{"compound": "Mg3MoO4(SO4)2", "space_group": "I41/amd", "method": "HSE06", "computed bandgap [eV]": 5.5}
{"compound": "Sc2Al2Si2C5", "space_group": "R-3m", "method": "HSE06", "computed E_g^dir [eV]": 1.18}
{"compound": "Zr3Cd2B4", "space_group": "P-3m1", "method": "r²SCAN+rVV10", "E_form [eV per atom]": -0.8}
{"compound": "NaGe2N3", "space_group": "Cmc21", "method": "r²SCAN", "atomic volume [Å³ per atom]": 12}
{"compound": "KBaRh3PtBi4", "space_group": "P1", "method": "r²SCAN+rVV10", "atomic volume [Å³ per atom]": 25}
{"compound": "K2LaSb4O12Cl", "space_group": "R-3", "method": "r²SCAN+rVV10", "atomic volume [Å³ per atom]": 17}
{"compound": "Na2Mg5Al4P8", "space_group": "P1", "method": "r²SCAN", "bulk modulus [GPa]": 47}
{"compound": "MnCo6B3", "space_group": "P63mc", "method": "r²SCAN", "mass density [g/cm3]": 7.95, "E_compound − E_competing phases [meV/atom]": 71, "energy of cohesion [eV per atom]": 5.17, "DOS at the Fermi level [per eV per atom]": 0.51}